{"compound": "monoclinic Sn2Na6Se7", "space_group": "No. 15", "method": "r²SCAN+rVV10 shifted to the HSE06 gap", "calculated absorption onset relative to the band gap [eV]": 0.09, "energy at which direct absorption first reaches 10 per micrometre [eV]": 2.99, "linear absorption coefficient (direct transitions, 589 nm) [per μm]": 0.00, "limiting efficiency of a 0.5-micrometre-thick solar cell based on the direct absorption spectrum [%]": 12.1}
{"compound": "triclinic Ti2ON2", "space_group": "No. 1", "method": "r²SCAN shifted to the HSE06 gap", "calculated absorption onset relative to the band gap [eV]": 0.44, "energy at which direct absorption first reaches 10 per micrometre [eV]": 2.99, "linear absorption coefficient (direct transitions, 589 nm) [per μm]": 0.052, "limiting efficiency of a 0.5-micrometre-thick solar cell based on the direct absorption spectrum [%]": 12.0}
{"compound": "triclinic Co2TlCsBr8", "space_group": "No. 2", "method": "r²SCAN+U+rVV10 shifted to the HSE06 gap", "calculated absorption onset relative to the band gap [eV]": 0.00, "energy at which direct absorption first reaches 10 per micrometre [eV]": 1.78, "linear absorption coefficient (direct transitions, 589 nm) [per μm]": 12, "limiting efficiency of a 0.5-micrometre-thick solar cell based on the direct absorption spectrum [%]": 28.7}
{"compound": "tetragonal Sn2Rh2TiZrLi2", "space_group": "No. 115", "method": "r²SCAN shifted to the HSE06 gap", "calculated absorption onset relative to the band gap [eV]": 0.40, "energy at which direct absorption first reaches 10 per micrometre [eV]": 2.05, "linear absorption coefficient (direct transitions, 589 nm) [per μm]": 19, "limiting efficiency of a 0.5-micrometre-thick solar cell based on the direct absorption spectrum [%]": 19.4}
{"compound": "orthorhombic OsOF3", "space_group": "No. 63", "method": "r²SCAN+rVV10 shifted to the HSE06 gap", "calculated absorption onset relative to the band gap [eV]": 0.23, "energy at which direct absorption first reaches 10 per micrometre [eV]": 2.54, "linear absorption coefficient (direct transitions, 589 nm) [per μm]": 0.00, "limiting efficiency of a 0.5-micrometre-thick solar cell based on the direct absorption spectrum [%]": 10.5}
{"compound": "rhombohedral Fe2CeCs2O6", "space_group": "No. 166", "method": "r²SCAN+U shifted to the HSE06 gap", "calculated absorption onset relative to the band gap [eV]": 0.08, "energy at which direct absorption first reaches 10 per micrometre [eV]": 3.48, "linear absorption coefficient (direct transitions, 589 nm) [per μm]": 0.00, "limiting efficiency of a 0.5-micrometre-thick solar cell based on the direct absorption spectrum [%]": 6.9}
{"compound": "Li8FeO6", "space_group": "P-1", "method": "r²SCAN+U shifted to the HSE06 gap", "calculated absorption onset relative to the band gap [eV]": 0.43, "energy at which direct absorption first reaches 10 per micrometre [eV]": 2.61, "linear absorption coefficient (direct transitions, 589 nm) [per μm]": 0.00, "limiting efficiency of a 0.5-micrometre-thick solar cell based on the direct absorption spectrum [%]": 11.1}
{"compound": "monoclinic GaIn2LiI4", "space_group": "No. 10", "method": "r²SCAN+rVV10 shifted to the HSE06 gap", "calculated absorption onset relative to the band gap [eV]": 0.32, "energy at which direct absorption first reaches 10 per micrometre [eV]": 2.67, "linear absorption coefficient (direct transitions, 589 nm) [per μm]": 2.9, "limiting efficiency of a 0.5-micrometre-thick solar cell based on the direct absorption spectrum [%]": 22.9}
{"compound": "orthorhombic europium dihydride", "space_group": "No. 62", "method": "r²SCAN shifted to the HSE06 gap", "calculated absorption onset relative to the band gap [eV]": 0.10, "energy at which direct absorption first reaches 10 per micrometre [eV]": 1.96, "linear absorption coefficient (direct transitions, 589 nm) [per μm]": 16, "limiting efficiency of a 0.5-micrometre-thick solar cell based on the direct absorption spectrum [%]": 24.4}
{"compound": "rhombohedral KMoB2O6", "space_group": "No. 148", "method": "r²SCAN+U shifted to the HSE06 gap", "calculated absorption onset relative to the band gap [eV]": 0.43, "energy at which direct absorption first reaches 10 per micrometre [eV]": 2.19, "linear absorption coefficient (direct transitions, 589 nm) [per μm]": 0.99, "limiting efficiency of a 0.5-micrometre-thick solar cell based on the direct absorption spectrum [%]": 14.8}
{"compound": "orthorhombic PbCd2Rb4Ge", "space_group": "No. 38", "method": "r²SCAN shifted to the HSE06 gap + spin-orbit coupling", "calculated absorption onset relative to the band gap [eV]": 0.30, "energy at which direct absorption first reaches 10 per micrometre [eV]": 1.50, "linear absorption coefficient (direct transitions, 589 nm) [per μm]": 52, "limiting efficiency of a 0.5-micrometre-thick solar cell based on the direct absorption spectrum [%]": 10.4}
{"compound": "monoclinic BiCe2Tl3Se6", "space_group": "No. 12", "method": "r²SCAN+rVV10 shifted to the HSE06 gap", "calculated absorption onset relative to the band gap [eV]": 2.01, "energy at which direct absorption first reaches 10 per micrometre [eV]": 3.74, "linear absorption coefficient (direct transitions, 589 nm) [per μm]": 0.00, "limiting efficiency of a 0.5-micrometre-thick solar cell based on the direct absorption spectrum [%]": 3.0}